formula & symmetry & system & theory & remark & result \\
\hline
ZnSnAs2 & R3m & neutral Zn vacancy, 28-atom cell, from the pure elements & r²SCAN & - & formation energy 2.47 eV \\
AgSnSe$_2$ (silver tin diselenide) & R-3m, No. 166 & Sb$_{Sn}$, 1 in 7 & rSCAN & doubtful: it includes the strain energy of another functional's geometry & substitution energy 0.50 eV \\
Ta$_2$Nb$_2$C$_3$ & R3m, No. 160 & (11-20) surface plane, 7.8 Å film & GGA-PBEsol & - & work function 3.92 eV \\
HfZrN$_2$ & P-6m2, No. 187 & (11-20) surface plane, 7.9 Å film & GGA-PBEsol & - & surface energy 2.83 J/m2 \\
Si (elemental silicon) & - & (1 1 1) surface plane, 9.4 Å film, hydrogen-capped & r²SCAN & - & ionization energy 4.96 eV \\
alpha-cesium lead trichloride & - & - & r2SCAN+D3(BJ) & - & formation energy -1.79 eV/atom \\
HfTaZrN$_3$ & P3m1, No. 156 & O$_{N}$ (next to 3 Hf and 3 Zr), 8.33% O & GGA-PBEsol & - & density of states within about 0.4 eV of the Fermi level 0.327 states/eV per atom \\
scheelite-type silver(I) perrhenate & - & (0 0 1) surface plane, 11.6 Å film & GGA-PBEsol & - & ionization energy 7.10 eV \\